[rev-vdW-DF2] the reaction CoCp(CO)* → Co(CO)* + (Cp)* on Co/Si-terminated CoSi(100): TS Co···C distance (bond cleavage) = 2.88 Å, abs(ν_imag) at the TS, rigid slab = 48 cm⁻¹, net QTAIM charge on the adsorbate in the transition state = -0.92 e, ΔE_ZPE‡ for the forward reaction = -0.07 eV
[rev-vdW-DF2] splitting of Co(CH₃)Cl* into CoCl* + CH₃* on the mixed aluminum/cobalt-terminated CoAl(110) surface: TS Co···C distance (bond cleavage) = 2.31 Å, abs(ν_imag) at the TS, rigid slab = 21 cm⁻¹, net QTAIM charge on the adsorbate in the transition state = -0.72 e, ΔE_ZPE‡ for the forward reaction = -0.03 eV
[rev-vdW-DF2] Co(CH₂CHCH)(CO)₃* dissociation into Co(CO)₃* and CH₂CHCH* on Co(0001) (remark: the saddle is mainly another motion than the bond's breaking): TS Co···C distance (bond cleavage) = 3.43 Å, abs(ν_imag) at the TS, rigid slab = 69 cm⁻¹, net QTAIM charge on the adsorbate in the transition state = -1.41 e, ΔE_ZPE‡ for the forward reaction = 0.00 eV
[rev-vdW-DF2] Co(CH₂CHCH)(CO)₃* → Co(CO)₃* + CH₂CHCH* on Si-terminated CoSi₂(111) (remark: further bonds break past the saddle): TS Co···C distance (bond cleavage) = 2.70 Å, abs(ν_imag) at the TS, rigid slab = 65 cm⁻¹, net QTAIM charge on the adsorbate in the transition state = -2.19 e, ΔE_ZPE‡ for the forward reaction = -0.01 eV